We ran ωB97M-V/SMD//B3LYP-D4 on the CdTe model cluster Cd(OH)(H2O)2-TeH at the first transition state of its cadmium–tellurium bond cleavage by HBr in aqueous medium (3 further explicit waters, etchant at 1 mol/L, its parts already together, a path on which the metal first binds the new group; at this point: Cd-Br forms) and found that its bond order (Wiberg) of the Cd–Te linkage to the departing fragment is 0.54, its intrinsic atomic orbital partial charge on the central cadmium atom is 1.39 e and its IAO charge on the leaving Te is -0.59 e.